PBEsol predicts that a (001) film of BaMgAg (about 9 Å thick (on the ordered crystal's own axes)) has a density of states within about 0.2 eV of the Fermi level of 0.787 states/eV per atom.